DFT results

MnAg2AuS4 (I-42m), +1% biaxial strain in the (001) plane | HSE06 | density of states within about 0.2 eV of the Fermi level: 0.324 states/eV per atom | spin polarisation near the Fermi level: 76.98 % | largest spin moment on one atom: 3.797 μB
NiPtCo2 (I4/mmm, tetragonal), -3% biaxial strain in the (100) plane, other dimensions held | PBEsol | density of states within about 0.2 eV of the Fermi level: 1.050 states/eV per atom | mean Fermi velocity: 3.130 10⁵ m/s | spin polarisation near the Fermi level: -63.80 % | largest spin moment on one atom: 1.685 μB | energy relative to the unstrained cell: 38.23 meV/atom | mean in-plane stress, positive in tension: -18.93 GPa
α-IrV (Cmmm, orthorhombic), -1.5% uniaxial strain along [100] | HSE06 | density of states within about 0.2 eV of the Fermi level: 0.143 states/eV per atom | energy relative to the unstrained cell: 4.503 meV/atom | uniaxial stress, positive in tension: -7.121 GPa
MnPt2 (Immm), on the lattice of VPt2 | optB86b-vdW | density of states within about 0.2 eV of the Fermi level: 1.182 states/eV per atom | mean Fermi velocity: 3.371 10⁵ m/s | spin polarisation near the Fermi level: 47.62 % | largest spin moment on one atom: 3.296 μB
WAs2 (C2/m, monoclinic), +1.2% biaxial strain in the (010) plane | PBEsol | density of states within about 0.2 eV of the Fermi level: 0.411 states/eV per atom | energy relative to the unstrained cell: 5.284 meV/atom | mean in-plane stress, positive in tension: 4.005 GPa
Ni5V (F-43m, cubic), on the lattice of ZrNi5 | HSE06 | density of states within about 0.2 eV of the Fermi level: 0.569 states/eV per atom
Al6TaNb (P4/mmm, tetragonal) | vdW-DF-C09 (remark: doubtful: the average over energy may be far from the value at the Fermi level itself, and can even change the other way) | density of states within about 0.2 eV of the Fermi level: 0.142 states/eV per atom
TaNiSi (P-62m) | HSE12s+SOC | density of states within about 0.2 eV of the Fermi level: 0.452 states/eV per atom